We ran HISS on the (11-20) facet of indium gallium aluminum antimonide InGaAl3Sb5 [R3m, #160] (8.8 Å film) and found that its calculated band gap is 1.47 eV.